Simulation summary

Formula	Case	Theory	Remark	Result
amorphous SiO2 with one OH group to six Si (modelled as Si36O75H6)	reaction Si-OH + CH3OH → Si-OCH3 + H2O of one molecule with one Si-OH bond, at one 1.61 Å bond picked for a low transition state, with the attacked Si bonded to 4 O, and the leaving O to 1 H and 1 Si at an angle of 120° to the bond	r²SCAN+rVV10	this method missed its lab check on reaction energies; the glass is a bond-switching model	ΔG_rxn (25 °C, gas-phase byproduct, each gas at 1 bar) 0.01 eV; ΔG_rxn (400 °C, gas-phase byproduct, each gas at 1 bar) 0.09 eV; ΔG_rxn (900 °C, gas-phase byproduct, each gas at 1 bar) 0.19 eV
amorphous SiBCN with 8% H (modelled as Si28B24N54C8H10)	reaction Si-N + HBr → Si-Br + H-N of one molecule with one Si-N bond, at one 1.77 Å bond picked for a low transition state and for a low product, with the attacked Si bonded to 3 N and 1 C, and the leaving N to 1 H, 1 B and 1 Si at angles of 108° and 146° to the bond	r²SCAN+rVV10	this method missed its lab check on reaction energies; the glass is a bond-switching model; other bonds change too; this glass's gap and easiest reactions may be those of defects; the molecule splits at another bond first	reaction Gibbs energy at 25 °C and 1 bar partial pressure of each gas -0.62 eV; reaction Gibbs energy at 400 °C and 1 bar partial pressure of each gas 0.01 eV; reaction Gibbs energy at 900 °C and 1 bar partial pressure of each gas 0.83 eV
amorphous InGaZnO4	reaction Zn-O + H2 → Zn-H + H-O of one molecule with one Zn-O bond, at one 2.05 Å bond picked as typical, with the attacked Zn bonded to 5 O, and the leaving O to 2 In and 2 Zn at angles of 94°, 101° and 118° to the bond	r²SCAN+rVV10	this method missed its lab check on reaction energies; a learned potential made the glass; other bonds change too; the search is unsure in glasses with a metal; reducing the cations instead may be far more favourable	reaction Gibbs energy at 25 °C and 1 bar partial pressure of each gas 1.75 eV; reaction Gibbs energy at 400 °C and 1 bar partial pressure of each gas 2.27 eV; reaction Gibbs energy at 900 °C and 1 bar partial pressure of each gas 2.96 eV
silicon-rich amorphous SiN:H containing 13 at.% hydrogen (modeled as Si52N56H16)	reaction Si-N + HCl → Si-Cl + H-N of one molecule with one Si-N bond, at one 1.75 Å bond picked as typical, with the attacked Si bonded to 1 H and 3 N, and the leaving N to 3 Si at angles of 108° and 133° to the bond	r²SCAN+rVV10	this method missed its lab check on reaction energies; the glass is a bond-switching model	reaction Gibbs energy at 25 °C and 1 bar partial pressure of each gas 0.71 eV; reaction Gibbs energy at 400 °C and 1 bar partial pressure of each gas 1.29 eV; reaction Gibbs energy at 900 °C and 1 bar partial pressure of each gas 2.05 eV